Computed values

LAK on r²SCAN geometries run on amorphous In-Ga-Zn oxide (In:Ga:Zn = 2:3:1), H atom (neighbours In at 1.98 Å (which has 5 O), In at 2.00 Å (5 O); nearest O at 2.46 and 2.60 Å) at an O vacancy holding one H (charge 0; as H on metal; the missing O was bonded to 1 In and 2 Ga; nearest metals Ga at 1.8 Å, Ga at 1.9 Å, In at 2.2 Å, Ga at 3.5 Å and Ga at 3.8 Å) (remark: not checked against measurements; a learned potential made the glass; this form is never the stable one in HSE06) finished: isotropic ¹H hyperfine coupling = 74.6 MHz, principal ¹H hyperfine value (smallest in size) = 70.7 MHz, principal ¹H hyperfine value (middle in size) = 71.6 MHz, principal ¹H hyperfine value (largest in size) = 81.4 MHz
LAK on r²SCAN geometries run on am-InGaZnO4, H atom (neighbours Zn at 1.67 Å (which has 2 O), Zn at 1.75 Å (4 O); nearest O at 2.66 and 2.82 Å; H at 1.80 Å) at an O vacancy holding two H (charge +1; as two H on metals; the missing O was bonded to 1 Ga and 2 Zn; nearest metals Zn at 1.7 Å, Zn at 2.6 Å, Ga at 3.5 Å, Zn at 3.5 Å and Zn at 3.5 Å) (remark: a learned potential made the glass; this form is never the stable one in HSE06) finished: isotropic ¹H hyperfine coupling = 477 MHz, principal ¹H hyperfine value (smallest in size) = 472 MHz, principal ¹H hyperfine value (middle in size) = 475 MHz, principal ¹H hyperfine value (largest in size) = 483 MHz
DFT-r2SCAN run on amorphous Ga-Zn mixed oxide with a molar Ga-to-Zn ratio of 5:1, H that isn't a hydroxyl's at interstitial H (charge 0; with a neutral H atom or a hole on O) (remark: a learned potential made the glass; such forms are almost never the stable ones) finished: isotropic ¹H hyperfine coupling (mean over 5 sites) = 1135 MHz, isotropic ¹H hyperfine coupling (lowest of 5 sites) = 1068 MHz, isotropic ¹H hyperfine coupling (highest of 5 sites) = 1174 MHz, scatter (1σ) of the isotropic ¹H hyperfine coupling (over 5 sites) = 43 MHz
HSE06 on r²SCAN geometries run on amorphous In-Ga-Zn-O (In:Ga:Zn = 1:4:1), H atom (neighbours Ga at 2.20 Å (which has 3 O); nearest O at 2.68 and 2.76 Å; H at 0.771 Å) at an O vacancy holding two H (charge +1; as H2; the missing O was bonded to 3 Ga; nearest metals Ga at 1.9 Å, Ga at 2.4 Å, Ga at 2.8 Å, Ga at 3.0 Å and Ga at 3.2 Å) (remark: not checked against measurements; a learned potential made the glass; this form is never the stable one in HSE06) finished: isotropic ¹H hyperfine coupling = -50 MHz, principal ¹H hyperfine value (smallest in size) = -2.9 MHz, principal ¹H hyperfine value (middle in size) = -73.3 MHz, principal ¹H hyperfine value (largest in size) = -73.8 MHz
LAK on r²SCAN geometries run on amorphous In-Ga-Zn-O (In:Ga:Zn = 1:3:2), H atom (neighbours Ga at 1.55 Å (which has 3 O); nearest O at 2.58 and 2.84 Å) at an O vacancy holding one H (charge 0; as H on metal; the missing O was bonded to 3 Ga; nearest metals Ga at 1.7 Å, Ga at 2.0 Å, Ga at 2.1 Å, Ga at 3.4 Å and Ga at 3.6 Å) (remark: not checked against measurements; a learned potential made the glass; this form is never the stable one in HSE06) finished: isotropic ¹H hyperfine coupling = 57.3 MHz, principal ¹H hyperfine value (smallest in size) = 50.5 MHz, principal ¹H hyperfine value (middle in size) = 50.9 MHz, principal ¹H hyperfine value (largest in size) = 70.6 MHz
HSE06 on r²SCAN geometries run on amorphous In-Zn mixed oxide with a molar In-to-Zn ratio of 2:1, H atom (neighbours In at 1.87 Å (which has 5 O), In at 2.11 Å (5 O); nearest O at 2.40 and 2.50 Å) at an O vacancy holding one H (charge 0; as H on metal; the missing O was bonded to 4 In; nearest metals In at 2.0 Å, In at 2.2 Å, In at 2.2 Å, In at 2.7 Å and Zn at 3.6 Å) (remark: not checked against measurements; a learned potential made the glass; it may ionize in a larger cell; this form is never the stable one in HSE06) finished: isotropic ¹H hyperfine coupling = 24.6 MHz, principal ¹H hyperfine value (smallest in size) = 23.7 MHz, principal ¹H hyperfine value (middle in size) = 23.9 MHz, principal ¹H hyperfine value (largest in size) = 26.2 MHz
HSE06 on r²SCAN geometries run on amorphous Ga-Zn oxide (Ga:Zn = 2:1), H atom (neighbours Zn at 1.71 Å (which has 3 O), Ga at 1.84 Å (3 O); nearest O at 2.47 and 2.51 Å) at an O vacancy holding one H (charge 0; as H on metal; the missing O was bonded to 2 Ga and 2 Zn; nearest metals Ga at 1.9 Å, Zn at 2.1 Å, Ga at 2.1 Å, Zn at 3.2 Å and Ga at 3.2 Å) (remark: not checked against measurements; a learned potential made the glass; this form is never the stable one in HSE06) finished: isotropic ¹H hyperfine coupling = 82 MHz, principal ¹H hyperfine value (smallest in size) = 78.0 MHz, principal ¹H hyperfine value (middle in size) = 79.0 MHz, principal ¹H hyperfine value (largest in size) = 91.0 MHz
LAK on r²SCAN geometries run on am-Ga2O3, H atom (neighbours Ga at 1.68 Å (which has 4 O), Ga at 2.00 Å (4 O); nearest O at 2.48 and 2.52 Å) at an O vacancy holding one H (charge 0; as H on metal; the missing O was bonded to 3 Ga; nearest metals Ga at 1.8 Å, Ga at 2.0 Å, Ga at 2.6 Å, Ga at 2.7 Å and Ga at 3.0 Å) (remark: not checked against measurements; a learned potential made the glass; it may ionize in a larger cell; this form is never the stable one in HSE06) finished: isotropic ¹H hyperfine coupling = 10.9 MHz, principal ¹H hyperfine value (smallest in size) = 9.2 MHz, principal ¹H hyperfine value (middle in size) = 10.2 MHz, principal ¹H hyperfine value (largest in size) = 13.3 MHz
HSE06 on r²SCAN geometries run on amorphous Ga-Zn mixed oxide with a molar Ga-to-Zn ratio of 1:1, H that isn't a hydroxyl's at an O vacancy holding one H (charge 0; with one electron trapped on metals) (remark: not checked against measurements; a learned potential made the glass; such forms are almost never the stable ones; some sites may ionize in a larger cell) finished: isotropic ¹H hyperfine coupling (mean over the 5 sites where it's bonded to 2 Zn) = 26 MHz
LAK on r²SCAN geometries run on amorphous In-Ga mixed oxide with a molar In-to-Ga ratio of 1:1, H atom (neighbours In at 2.44 Å (which has 5 O); nearest O at 2.69 and 2.73 Å; H at 0.760 Å) at an O vacancy holding two H (charge +1; as H2; the missing O was bonded to 1 In and 2 Ga; nearest metals Ga at 1.8 Å, In at 2.1 Å, Ga at 3.0 Å, Ga at 3.0 Å and Ga at 3.2 Å) (remark: not checked against measurements; a learned potential made the glass; it may ionize in a larger cell; this form is never the stable one in HSE06) finished: isotropic ¹H hyperfine coupling = -7.1 MHz, principal ¹H hyperfine value (smallest in size) = 7.3 MHz, principal ¹H hyperfine value (middle in size) = -13.6 MHz, principal ¹H hyperfine value (largest in size) = -15.0 MHz
HSE06 on r²SCAN geometries run on amorphous In-Ga mixed oxide with a molar In-to-Ga ratio of 1:5, H atom (neighbours Ga at 1.68 Å (which has 4 O), In at 2.00 Å (5 O); nearest O at 2.52 and 2.54 Å; H at 2.20 Å) at an O vacancy holding two H (charge +1; as two H on metals; the missing O was bonded to 1 In and 3 Ga; nearest metals Ga at 2.1 Å, Ga at 2.3 Å, In at 2.3 Å, Ga at 2.9 Å and In at 3.6 Å) (remark: a learned potential made the glass; the structure isn't a minimum in HSE06; this form is never the stable one in HSE06) finished: isotropic ¹H hyperfine coupling = 68.9 MHz, principal ¹H hyperfine value (smallest in size) = 63.7 MHz, principal ¹H hyperfine value (middle in size) = 66.1 MHz, principal ¹H hyperfine value (largest in size) = 77.0 MHz
LAK on r²SCAN geometries run on amorphous In-Ga-Zn-O (In:Ga:Zn = 2:1:1), H atom (neighbours Zn at 1.63 Å (which has 3 O), In at 2.09 Å (5 O); nearest O at 2.24 and 2.50 Å; H at 1.94 Å) with the most spin in its sphere at an O vacancy holding two H (charge +1; as two H on metals; the missing O was bonded to 1 In, 1 Ga and 1 Zn; nearest metals Zn at 1.7 Å, Ga at 2.0 Å, In at 2.3 Å, Ga at 2.8 Å and Zn at 3.6 Å) (remark: a learned potential made the glass; the structure isn't a minimum in HSE06; this form is never the stable one in HSE06) finished: isotropic ¹H hyperfine coupling = 645 MHz, principal ¹H hyperfine value (smallest in size) = 639 MHz, principal ¹H hyperfine value (middle in size) = 647 MHz, principal ¹H hyperfine value (largest in size) = 648 MHz